DD-RSH-CAM predicts that Sr on Hf's site in HfSiO4 (I41/amd) (remark: a further charge may be stable) has a most positive thermodynamically stable charge state of 0.00 e and a minimum stable charge q_min of -2 e.
HSE06 on r2SCAN+rVV10 geometries predicts that polar orthorhombic (Pca21) ZrO2 with La on 6.25% of the cation sites and Ta on 6.25% of the cation sites ((001) film at +2% biaxial strain, one quasi-random Zr28La2Ta2O64 cell, uniform polarization reversal through the tetragonal structure) (remark: not checked against measurements; probably an upper bound; the tetragonal structure is distorted) has a ΔE_sw (switching barrier) of 0.4 meV per formula unit.
HSE06 hybrid DFT predicts that a Te–Bi defect pair (Te_Si–Bi_Si) in diamond cubic silicon (overall spin moment 1 μB when the defect charge is +2, 0 μB when it is +1) (remark: one charge is never the lowest (negative U); it has rearranged away from the named sites; the pair isn't bound at some charges; such values missed their lab check) has an E_rel (q = +2, from the q = +1 geometry) of 0.39 eV and an E_rel (q = +1, from the q = +2 geometry) of 0.49 eV.
HSE06 hybrid DFT predicts that P on N's site next to a vacancy of Ga in wurtzite GaN (P63mc) (net spin 0 μB at charge -1 and 1 μB at charge -2) (remark: the same atoms are lower as another defect) has a generalized coordinate change ΔQ, charge states -1/-2 of 3.99 amu^½ Å and a largest atom displacement on changing charge state, -1/-2 of 0.51 Å.
r2SCAN+rVV10 predicts that the band of the torsion of OH bonded to Mo (mixed with the bend of OH bonded to Mo; the higher in wavenumber of 2 such; one mode per cell) at the reacting site after the step O-MoCl3(OH)* + H2O → O-MoCl2(OH)2* + HCl (earlier: MoCl5 binds at O-H and loses Cl as HCl, then H2O replaces the grafted group's Cl with OH, releasing HCl) on SiO2(101) (α-cristobalite, 4.9 single silanols/nm²) (slab model with a cell area of 1.6 nm²) (remark: such values missed their lab check in r2SCAN+rVV10; the product may have lower forms; less sure, as it couples to atoms that were held) has a harmonic frequency of 780 1/cm and a harmonic frequency of the deuterated isotopologue (D replacing H) of 568 1/cm.
binary-encounter-Bethe (BEB) theory on G0W0 levels//ωB97X-D3(BJ) gives gaseous CH2FCHF2 (name: 1,1,2-trifluoroethane) (remark: this method missed its lab check) a maximum total EI cross section of 7.85 Å².
transition-state theory with Eckart tunneling on PW6B95-D3(BJ)//ωB97X-D3(BJ) gives the gas-phase protolysis B(CH3)3 + HBr → BBr(CH3)2 + CH4 (remark: the same calculation in ωB97M-V missed its lab check on rates) a log₁₀ of the second-order rate constant (cm³ molecule⁻¹ s⁻¹) in the infinite-pressure limit at 100 °C of -23.0, a log₁₀ of the second-order rate constant (cm³ molecule⁻¹ s⁻¹) in the infinite-pressure limit at 200 °C of -20.9, a log₁₀ of the second-order rate constant (cm³ molecule⁻¹ s⁻¹) in the infinite-pressure limit at 300 °C of -19.5 and a log₁₀ of the second-order rate constant (cm³ molecule⁻¹ s⁻¹) in the infinite-pressure limit at 400 °C of -18.5.
B3LYP-D4/C-PCM gives the second intermediate in the aqueous oxidation of the Si-H bond of SiH(SiH3)(OH)-H (a cluster model of silicon) by peracetic acid (3 further explicit waters, etchant at 1 mol/L, multistep oxidation; at this point: adduct) a Si–H(leaving group) distance of 1.479 Å.
DD-RSH-CAM predicts that an interstitial Ru atom (Ru_i) in rhombohedral barium titanate (R3m) (remark: a lower state may be missing; this method missed its lab check on levels) has a full width at half maximum of the emission band at 300 K for hole capture at charge +2 of 0.70 eV.
RPBE//rev-vdW-DF2 gives adsorbed ZrI3 on the Al-terminated ZrAl3(110) slab in the D0₂₃ structure (remark: the same calculation in rev-vdW-DF2 missed its lab check on binding energies) an adsorption free energy in the harmonic approximation at 200 °C and 10 Pa of -0.79 eV, an adsorption free energy in the harmonic approximation at 300 °C and 10 Pa of -0.51 eV and an adsorption free energy in the harmonic approximation at 400 °C and 10 Pa of -0.24 eV.
PBEsol ΔSCF on r2SCAN+rVV10 geometries predicts that a surface Ga atom (bonded to 3 O, and to F of the adsorbate; 0.1 Å below the adsorbate-free surface's top heavy atom; one of 3 alike) beside reacted NF3 (split into NO (with O from the slab, with no bond to the surface) and 3 × F (on Ga)) on clean β-Ga2O3(010) surface (adsorbate coverage of 0.73 per nm²) (remark: its lab check passed, but had no case like this; the surface is metastable, as it has a lower form; its calibration, in a metal, may not carry over; other products may be lower) has a Ga 2p3/2 core-level binding energy (CLBE, from the surface's pre-adsorption vacuum level, aligned to one measured peak) of 1123.28 eV.
HSE06 hybrid DFT predicts that N_O point defect close to the interface of amorphous HfO2 on amorphous In3GaZn2O8 (a-In3GaZn2O8 side, 2.6 Å from interface 1, local coordination 3 In + 1 Zn) (remark: one site in one model; this method missed its lab check) has an isotropic N-14 hyperfine coupling constant of the atom with the largest spin density, charge state +2 of 30.2 MHz.